amorphous Al2O3 with 7.2 OH per nm², inhibitor layer of chlorotrimethylsilane (bound by SiMe3Cl + H* → SiC3H9* + HCl), 1.11 nm² cell, 0.9 molecules per nm²
functional: r2SCAN+rVV10
remark: one patch of a glass that a learned potential made; the slab has a lower form
mean length of the Si-O bonds to the surface: 1.62 Å
mean Bader charge of a molecule's largest adsorbed fragment: 0.83 e
change in the cell's dipole moment from the uninhibited surface (positive if its positive end points outward): -0.02 e Å

hydroxylated rutile SnO2(110), with 4.7 terminal OH and 4.7 bridging OH per nm², inhibitor layer of (dimethylamino)trimethylsilane (bound by SiMe3(NMe2) + H* → SiC3H9* + C2H7N), 1.29 nm² surface unit cell, packing density 0.8 molecules/nm²
functional: r2SCAN+rVV10
remark: this layer may not form
mean length of the Si-O bonds to the surface: 1.66 Å
mean Bader charge of a molecule's largest adsorbed fragment: 0.86 e
change in the cell's dipole moment from the uninhibited surface (positive if its positive end points outward): 0.07 e Å